Calculated properties

| Crystal | Space group | Functional | Result |
|---|---|---|---|
| monoclinic Y₈Zn₂S | C2/m | r²SCAN | size of the S NMR quadrupolar coupling C_Q 1.07 MHz; frequency of the uppermost S NQR line 0.544 MHz |
| Cs3Pa3ZrTe8 | R-3m | r2SCAN+rVV10 | size of the Zr NMR quadrupolar coupling C_Q 1.79 MHz; frequency of the uppermost Zr NQR line 0.536 MHz |
| orthorhombic TiCu₄Zn | Pmmm | r²SCAN | size of the Zn NMR quadrupolar coupling C_Q 1.46 MHz; frequency of the uppermost Zn NQR line 0.406 MHz |
| La2RuPdN | P4/mmm | r²SCAN | size of the Ru NMR quadrupolar coupling C_Q 235 MHz; frequency of the uppermost Ru NQR line 70.5 MHz; electric field gradient V_zz at N -3.19 ×10²¹ V/m²; (V_xx − V_yy)/V_zz at the N site 0.00; size of the N NMR quadrupolar coupling C_Q 1.58 MHz; frequency of the uppermost N NQR line 1.18 MHz |
| SrCu6Ge2 | P4/mmm | r²SCAN | size of the Ge NMR quadrupolar coupling C_Q 41.2 MHz; frequency of the uppermost Ge NQR line 6.87 MHz |
| trigonal InGaThBr₆ | P-31c | r2SCAN+rVV10 | size of the Ga NMR quadrupolar coupling C_Q 1.94 MHz; frequency of the uppermost Ga NQR line 0.968 MHz; electric field gradient V_zz at Th 4.12 ×10²¹ V/m²; (V_xx − V_yy)/V_zz at the Th site 0.00; size of the Th NMR quadrupolar coupling C_Q 310 MHz; frequency of the uppermost Th NQR line 93.0 MHz |
| Hf4NiSi | P4/mcc | r²SCAN | size of the Ni NMR quadrupolar coupling C_Q 5.18 MHz; frequency of the uppermost Ni NQR line 2.59 MHz; electric field gradient V_zz at Si 4.56 ×10²¹ V/m²; (V_xx − V_yy)/V_zz at the Si site 0.00 |
| orthorhombic LiLa₄CoO₈ | Cmmm | r2SCAN+U | size of the Co NMR quadrupolar coupling C_Q 181 MHz; frequency of the uppermost Co NQR line 38.7 MHz |
| monoclinic HfZrS | C2/m | r²SCAN | size of the Zr NMR quadrupolar coupling C_Q 4.38 MHz; frequency of the uppermost Zr NQR line 1.25 MHz; electric field gradient V_zz at S 0.05 ×10²¹ V/m²; (V_xx − V_yy)/V_zz at the S site 0.84; size of the S NMR quadrupolar coupling C_Q 0.079 MHz; frequency of the uppermost S NQR line 0.044 MHz |
| CaCoGa5 | P4/mmm | r²SCAN | size of the Co NMR quadrupolar coupling C_Q 9.85 MHz; frequency of the uppermost Co NQR line 2.11 MHz |
| cubic Sc₁₂Co₆Cu | Im-3 | r²SCAN | size of the Co NMR quadrupolar coupling C_Q 49.5 MHz; frequency of the uppermost Co NQR line 10.3 MHz; electric field gradient V_zz at Cu 0.00 ×10²¹ V/m² |
| orthorhombic MnCuAs | Pnma | r²SCAN | size of the Cu NMR quadrupolar coupling C_Q 2.86 MHz; frequency of the uppermost Cu NQR line 1.45 MHz; electric field gradient V_zz at As 4.82 ×10²¹ V/m²; (V_xx − V_yy)/V_zz at the As site 0.53; size of the As NMR quadrupolar coupling C_Q 36.2 MHz; frequency of the uppermost As NQR line 18.9 MHz |
| orthorhombic BaSrCuS₃ | Cmcm | r2SCAN+rVV10 | size of the Sr NMR quadrupolar coupling C_Q 23.7 MHz; frequency of the uppermost Sr NQR line 3.63 MHz; electric field gradient V_zz at Cu 0.80 ×10²¹ V/m²; (V_xx − V_yy)/V_zz at the Cu site 0.09; size of the Cu NMR quadrupolar coupling C_Q 4.25 MHz; frequency of the uppermost Cu NQR line 2.13 MHz |
| orthorhombic CsNiIrF₆ | Imma | r2SCAN+U | size of the Ni NMR quadrupolar coupling C_Q 14.4 MHz; frequency of the uppermost Ni NQR line 7.20 MHz |
| CsHgCo2Br8 | R-3 | r2SCAN+U+rVV10 | size of the Co NMR quadrupolar coupling C_Q 8.73 MHz; frequency of the uppermost Co NQR line 1.85 MHz |
| tetragonal Tl₄TeCl₂ | I-42d | r2SCAN+rVV10 | size of the Cl NMR quadrupolar coupling C_Q 2.04 MHz; frequency of the uppermost Cl NQR line 1.15 MHz |
| monoclinic Mg₂ZrTa₃N₆ | C2/m | r²SCAN | size of the Zr NMR quadrupolar coupling C_Q 12.3 MHz; frequency of the uppermost Zr NQR line 3.56 MHz |
| orthorhombic C₇H₆NNaO₃S₂ | P2₁2₁2₁ | r2SCAN+rVV10 | size of the N NMR quadrupolar coupling C_Q 3.24 MHz; frequency of the uppermost N NQR line 2.69 MHz |
| CuRuO3 | Im-3 | r2SCAN+U | size of the O NMR quadrupolar coupling C_Q 4.96 MHz; frequency of the uppermost O NQR line 1.43 MHz |
| K2CeSb2S6 | C2/m | r2SCAN+rVV10 | size of the Sb NMR quadrupolar coupling C_Q 31.5 MHz; frequency of the uppermost Sb NQR line 8.75 MHz |
| Sc4InGaC2 | P-6m2 | r²SCAN | size of the Ga NMR quadrupolar coupling C_Q 86.7 MHz; frequency of the uppermost Ga NQR line 43.4 MHz; electric field gradient V_zz at C 0.51 ×10²¹ V/m²; (V_xx − V_yy)/V_zz at the C site 0.00 |
| Sc3Ga5O12 | Ia-3d | r²SCAN | size of the O NMR quadrupolar coupling C_Q 2.58 MHz; frequency of the uppermost O NQR line 0.730 MHz |
| BaCuBS3 | C2/m | r²SCAN | size of the Cu NMR quadrupolar coupling C_Q 53.3 MHz; frequency of the uppermost Cu NQR line 27.0 MHz; electric field gradient V_zz at B 2.64 ×10²¹ V/m²; (V_xx − V_yy)/V_zz at the B site 0.23; size of the B NMR quadrupolar coupling C_Q 2.59 MHz; frequency of the uppermost B NQR line 1.31 MHz |
| tetragonal Au₂PdGa | P4/mmm | r²SCAN | size of the Ga NMR quadrupolar coupling C_Q 5.85 MHz; frequency of the uppermost Ga NQR line 2.93 MHz |